AgSrO<sub>2</sub> [P4/mmm] (+1.6% uniaxial strain parallel to [001]) was studied in DFT-r2SCAN, where its lowest Γ-point phonon frequency excluding acoustic modes (imaginary reported as negative) equals 97.28 1/cm.
MnTa<sub>2</sub>Ti [P4/mmm] was studied in SevenNet-l3i5 (machine-learned potential), where its lowest Γ-point phonon frequency excluding acoustic modes (imaginary reported as negative) equals 64.06 1/cm.
Within DFT-PBEsol, HfYB<sub>4</sub> [P6/mmm] is found to have a lowest Γ-point phonon frequency excluding acoustic modes (imaginary reported as negative) of 172.6 1/cm, a phonon-limited basal-plane resistivity at room temperature of 6.840 micro-ohm cm, a total EPC strength λ of 0.254 and an electronic mean free path at room temperature of 17.41 nm.
Within DFT-PBEsol, AlB<sub>2</sub>P<sub>2</sub>As [Imm2] (biaxial ε<sub>∥</sub> = +1%, (100) plane) is found to have a lowest Γ-point phonon frequency excluding acoustic modes (imaginary reported as negative) of 111.1 1/cm.
ordered Cd<sub>0.8</sub>Zn<sub>0.2</sub>S<sub>0.2</sub>Te<sub>0.8</sub> [R3m] (biaxial ε<sub>∥</sub> = -0.5%, (11-20) plane) was studied in Stillinger-Weber (force field), where its lowest Γ-point phonon frequency excluding acoustic modes (imaginary reported as negative) equals 31.44 1/cm.
AlZn<sub>2</sub>MgCa [I-4m2] (biaxial ε<sub>∥</sub> = +1.5%, (001) plane) was studied in PET-OMat-S (machine-learned potential), where its lowest Γ-point phonon frequency excluding acoustic modes (imaginary reported as negative) equals 100.5 1/cm.
TiCrC2 [R3m] (on the lattice of TiMoC2) was studied in DFT-PBEsol, where its lowest Γ-point phonon frequency excluding acoustic modes (imaginary reported as negative) equals 216.8 1/cm.
Within r2SCAN+rVV10, CrCu<sub>2</sub>S<sub>4</sub> [P-42m] (biaxial ε<sub>∥</sub> = +1%, (001) plane) is found to have a lowest Γ-point phonon frequency excluding acoustic modes (imaginary reported as negative) of 96.61 1/cm.
NbAs [I4<sub>1</sub>md] (biaxial ε<sub>∥</sub> = -1%, (110) plane) was studied in DFT (LDA), where its lowest Γ-point phonon frequency excluding acoustic modes (imaginary reported as negative) equals 153.6 1/cm.
Ruddlesden-Popper Sr2TiO4 [I4/mmm] (+1% biaxial strain in the (110) plane) was studied in rigid-ion Morse (force field), where its lowest Γ-point phonon frequency excluding acoustic modes (imaginary reported as negative) equals 102.4 1/cm.
Within PET-OMAD-S (machine-learned potential), SrGeNb<sub>2</sub>O<sub>8</sub> [C2/m] (biaxial ε<sub>∥</sub> = -1%, (001) plane) is found to have a lowest Γ-point phonon frequency excluding acoustic modes (imaginary reported as negative) of 55.20 1/cm.
Within PET-OMAD-S+D3(BJ) (machine-learned potential), TiAs<sub>2</sub>S<sub>6</sub> [R3] (+1.5% (0001) biaxial strain, out-of-plane dimension fixed) is found to have a lowest Γ-point phonon frequency excluding acoustic modes (imaginary reported as negative) of 72.02 1/cm.
In<sub>5</sub>AlAs<sub>3</sub>Bi<sub>3</sub> [P3m1] was studied in PET-MAD-S 1.6 (machine-learned potential), where its lowest Γ-point phonon frequency excluding acoustic modes (imaginary reported as negative) equals 21.95 1/cm.
Within PET-MAD-S 1.6 (machine-learned potential), PbSnSi<sub>2</sub>O<sub>8</sub> [Cmm2] is found to have a lowest Γ-point phonon frequency excluding acoustic modes (imaginary reported as negative) of 120.0 1/cm, a lattice thermal conductivity (κ<sub>xx</sub> + κ<sub>yy</sub> + κ<sub>zz</sub>)/3 at room temperature of 7.471 W/m·K and an isotopically pure lattice thermal conductivity κ<sub>pure</sub> at room temperature, averaged over x, y and z of 7.527 W/m·K.
Within r2SCAN+D3(BJ), Pt<sub>2</sub>TiS<sub>2</sub>Se<sub>4</sub> [P3m1] (external pressure of 2 GPa) is found to have a lowest Γ-point phonon frequency excluding acoustic modes (imaginary reported as negative) of 30.90 1/cm.
Within rVV10, Pt<sub>2</sub>ZrS<sub>5</sub>Se [Cm] is found to have a lowest Γ-point phonon frequency excluding acoustic modes (imaginary reported as negative) of 48.88 1/cm.